Computed values

Mn1 N3 O6 Rb1 (R3, No. 146)
functional: r²SCAN+U shifted to the HSE06 gap
refractive index at long wavelengths: 1.71
electronic permittivity: 2.92
refractive index at 589 nm: 1.74
birefringence at long wavelengths: 0.020
birefringence at 589 nm: 0.019
Abbe number: 28

Fe1 Mg14 Ni1 O16 (Pmmm, No. 47)
functional: r²SCAN+U shifted to the HSE06 gap
refractive index at long wavelengths: 1.76
electronic permittivity: 3.09
refractive index at 589 nm: 1.78
birefringence at long wavelengths: 0.020
birefringence at 589 nm: 0.026
Abbe number: 47

C6H6CoNO3P (P-1, No. 2)
functional: r²SCAN+rVV10 shifted to the HSE06 gap
refractive index at long wavelengths: 1.73
electronic permittivity: 3.00
refractive index at 589 nm: 1.76
birefringence at long wavelengths: 0.285
birefringence at 589 nm: 0.316
Abbe number: 33

SrHf4N6 (Cmcm)
functional: r²SCAN shifted to the HSE06 gap
refractive index at long wavelengths: 2.80
electronic permittivity: 7.86
refractive index at 589 nm: 3.04
birefringence at long wavelengths: 0.200
birefringence at 589 nm: 0.330
onset of direct absorption at 1 per μm: 1.52 eV

KUWO6 (Imma)
functional: r²SCAN+U shifted to the HSE06 gap
refractive index at long wavelengths: 2.02
electronic permittivity: 4.09
refractive index at 589 nm: 2.10
birefringence at long wavelengths: 0.024
birefringence at 589 nm: 0.022
onset of direct absorption at 1 per μm: 4.09 eV

Rb3 Sm1 Tb2 Te6 (C2/m, No. 12)
functional: r²SCAN+rVV10 shifted to the HSE06 gap
refractive index at long wavelengths: 2.48
electronic permittivity: 6.14
refractive index at 589 nm: 2.78
birefringence at long wavelengths: 0.160
birefringence at 589 nm: 0.292
onset of direct absorption at 1 per μm: 2.80 eV

Au1 S2 Sc1 Se1 Sn1 (Cmcm, No. 63)
functional: r²SCAN shifted to the HSE06 gap
refractive index at long wavelengths: 3.39
electronic permittivity: 11.5
refractive index at 589 nm: 4.58
birefringence at long wavelengths: 0.289
birefringence at 589 nm: 1.323
onset of direct absorption at 1 per μm: 1.77 eV

K3 Mo2 Na1 O8 (C2/c, No. 15)
functional: r²SCAN shifted to the HSE06 gap
refractive index at long wavelengths: 1.77
electronic permittivity: 3.14
refractive index at 589 nm: 1.80
birefringence at long wavelengths: 0.028
birefringence at 589 nm: 0.030
Abbe number: 34